a constant relaxation time in r²SCAN gives defect chalcopyrite zinc gallium sulfide (temperature: 300, doping: 19) a Seebeck coefficient at room temperature and an electron concentration of 10¹⁹ cm⁻³ in the constant relaxation time approximation of -137 μV K⁻¹ and a CRTA Seebeck coefficient α at nh = 10¹⁹ cm⁻³ and T = 300 K of 465 μV K⁻¹.